Calculated properties

monoclinic Ga2O3, substitutional nitrogen impurity at the oxygen site, 4-coordinate O site, mean O–Ga bond length 2.01 Å, spin-only moments 1 μB (charge 0) and 0 μB (charge -1), charge 0 in a higher-lying local minimum | HSE06 hybrid DFT | acceptor level (0/-) above Ev: 1.70 eV | acceptor level (0/-) below Ec: 2.51 eV; vs observed: Ga2O3 (β, C2/m): defect level above the valence band 0.165 eV (film, for N, acceptor)
α-quartz SiO2 in P3221, Au on Si's site, net spin 0 μB at charge -1 and 1 μB at charge -2 | HSE06 hybrid DFT | double acceptor level (-/2-) above Ev: 5.94 eV | double acceptor level (-/2-) below Ec: 1.88 eV
baddeleyite-type HfO2, substitutional beryllium impurity at the hafnium site, spin-polarized, total moment 0 μB at charge state 0 and 1 μB at charge state -1, not the lowest-energy structure but a metastable one at charge state 0 | HISS (remark: it has rearranged away from the named sites; the same atoms are lower as another defect; one charge is never the lowest (negative U); this method missed its lab check) | acceptor level (0/-) above Ev: 1.62 eV | acceptor level (0/-) below Ec: 4.95 eV
N_int inside the layer in free-standing WSi2N4 monolayer | r2SCAN+rVV10 + SOC (remark: the same atoms are lower as another defect; such values missed their lab check) | donor level (+/0) above Ev: -0.12 eV | donor level (+/0) below Ec: 2.35 eV | position of the +1/0 defect transition level relative to E_vac: -5.34 eV | acceptor level (0/-) above Ev: 0.83 eV | acceptor level (0/-) below Ec: 1.39 eV | position of the 0/-1 defect transition level relative to E_vac: -4.38 eV
GaSb, titanium at an interstitial site | r2SCAN+rVV10 with HSE06 band edges (remark: an unsure finite-size correction; a lower state may be missing; spin-orbit coupling matters here, and is left out; less sure for a partly filled d or f shell; a charge may not be stable) | double donor level (2+/+) above Ev: 0.11 eV | double donor level (2+/+) below Ec: 0.77 eV
α-Al2O3 in No. 167, substitutional molybdenum impurity at the aluminum site | DD-RSH-CAM (remark: less sure for a partly filled d or f shell; a charge may not be stable; the host's gap may be too wide) | double acceptor level (-/2-) above Ev: 9.12 eV | double acceptor level (-/2-) below Ec: 0.86 eV | triple acceptor level (2-/3-) above Ev: 9.28 eV | triple acceptor level (2-/3-) below Ec: 0.70 eV
YAG (Y3Al5O12), tungsten at an interstitial site | r2SCAN with HSE06 band edges (remark: a lower state may be missing; spin-orbit coupling matters here, and is left out; less sure for a partly filled d or f shell; an unsure finite-size correction; the host's gap may be too narrow) | transition level (6+/5+) above Ev: 1.38 eV | transition level (6+/5+) below Ec: 4.87 eV | transition level (5+/4+) above Ev: 1.98 eV | transition level (5+/4+) below Ec: 4.28 eV | transition level (4+/3+) above Ev: 3.26 eV | transition level (4+/3+) below Ec: 3.00 eV
Re on S's site in free-standing monolayer 2H-MoS2 | r2SCAN+rVV10 (remark: such values missed their lab check) | donor level (+/0) above Ev: -0.01 eV | donor level (+/0) below Ec: 1.78 eV | position of the +1/0 defect transition level relative to E_vac: -6.17 eV | acceptor level (0/-) above Ev: 2.00 eV | acceptor level (0/-) below Ec: -0.24 eV | position of the 0/-1 defect transition level relative to E_vac: -4.16 eV
Ta substituting for Pt in free-standing monolayer 1T-PtSe2 | HSE06 hybrid DFT (remark: a charge is only barely stable; such values missed their lab check) | acceptor level (0/-) above Ev: 1.94 eV | acceptor level (0/-) below Ec: 0.04 eV | position of the 0/-1 defect transition level relative to E_vac: -4.19 eV
AlN, nitrogen vacancy, most stable geometry for each charge state | r2SCAN meta-GGA (remark: the spin is unsure; not checked against measurements) | acceptor level (0/-) above Ev: 4.30 eV | pressure dependence of the (0/-1) level above EV, d(ET − EV)/dP: 9 meV/GPa | linear pressure coefficient of E_CBM − ε(0/-1): 33 meV/GPa
an extra Mo atom in hydrogenated amorphous silicon carbide (SiC:H) with 42% H, mean over cells' lowest sites | DD-PBE0 on r2SCAN geometries (remark: not checked against measurements; the glass is a bond-switching model) | double donor level (2+/+) above Ev: 0.66 eV | donor level (+/0) above Ev: 1.53 eV
hafnon (HfSiO4), substitutional titanium impurity at the silicon site | HSE06 hybrid DFT (remark: less sure for a partly filled d or f shell; a charge may not be stable; the carriers may be the host's own; the host's gap may be too narrow; this method missed its lab check) | transition level (2+/0) above Ev: 0.12 eV | transition level (2+/0) below Ec: 7.10 eV | double acceptor level (-/2-) above Ev: 7.07 eV | double acceptor level (-/2-) below Ec: 0.15 eV